Computed values

| Compound | Space group | System | Functional | M<sub>tot</sub> per cell [μ_B] | Largest local magnetic moment (spin contribution) [μ_B] |
|---|---|---|---|---|---|
| FrLiZnPo<sub>2</sub> | I-4m2, no. 119 | Bi at the Po position, sublattice concentration 1/10 | GGA-PBEsol | 1 | 0.249 |